DFT results

formula & system & theory & remark & Arrhenius activation energy for reaction from the adsorbed state (250 °C) [eV] & log10 k_fwd (k_fwd in s⁻¹, adsorbed reactant) at 250 °C & decadic logarithm of the reaction probability per incident molecule at 250 °C \\
\hline
TiN(100) (clean surface) & reaction Mo(NtBu)2(NMe2)2 → Mo(NtBu)2(NMe2)* + NMe2* (Mo(NtBu)2(NMe2)2 = bis(tert-butylimido)bis(dimethylamido)molybdenum) at a full inhibitor layer of acetylacetone (enol) (bound by Hacac → C5H7O2* + ½ H2; 3.4 per nm²), less one molecule per cell,, 1.78 nm² cell, gas at 10 Pa & transition-state theory on rev-vdW-DF2//r²SCAN+rVV10 & not checked against measurements; an unconfirmed saddle; with estimated vibrations & 2.43 & -14.8 & -30.2 \\